Simulation summary

crystal; case; theory; remark; result
intergranular diffusion of Y along the Σ5 (210)[001] symmetrical tilt boundary in fcc Rh; -; RPBE; "the same calculation in r2SCAN missed its lab check; may depend on the cell's width"; "[1-20] diffusion activation energy, migration plus any defect formation 3.39 eV; change in diffusion activation energy from bulk to boundary (direction of lowest activation energy) -0.40 eV; effective boundary activation energy with segregation, Qgb + E_seg, minus the bulk activation energy (lowest-Q direction) -2.28 eV"
reaction Sc(Me-amd)3(g) + 13/2 SiCl4(g) → ScSi(s) + 11/2 SiCl2(g) + 3 C2H2(g) + 6 HCN(g) + 15 HCl(g); Me-amd: N,N'-dimethylacetamidinate; optB88-vdW//rev-vdW-DF2; this method missed its lab check, putting depositions too far uphill; "reaction energy (electronic) 40.36 eV; Gibbs free energy change at 200 °C for gaseous reactants and products each at 1 bar 21.52 eV; Gibbs free energy change at 300 °C for gaseous reactants and products each at 1 bar 18.12 eV; Gibbs free energy change at 400 °C for gaseous reactants and products each at 1 bar 14.73 eV"